Br1 Cd1 Cl2 in No. 2 / r²SCAN+rVV10 / DOS effective mass m*_DOS (holes) 7.3 m_0 / NV (300 K) 4.9e+20 per cm³ / VB1–VB2 splitting 0.33 eV
Mg1 O10 P2 Sb2 in No. 1 / r²SCAN / DOS effective mass m*_DOS (holes) 3.8 m_0 / NV (300 K) 1.9e+20 per cm³ / VB1–VB2 splitting 0.71 eV
Bi1 Pd1 Sc1 Se3 in No. 11 / r²SCAN+rVV10 / DOS effective mass m*_DOS (holes) 1.6 m_0 / NV (300 K) 4.9e+19 per cm³ / VB1–VB2 splitting 0.02 eV
ordered VOBr0.5Cl0.5 in No. 25 / r²SCAN+U+rVV10 / DOS effective mass m*_DOS (holes) 5.3 m_0 / NV (300 K) 3e+20 per cm³ / valence-band separation Ev1 − Ev2 within the VBM spin channel 0.11 eV